Simulation summary

Compound	Symmetry	Method	Bulk modulus [GPa]
Ta2Pt2AlIn	P-4m2	HSE	186
Cs2ScCoBr6	P-3m1	MACE-MPA-0+D3(BJ) (machine-learned potential)	14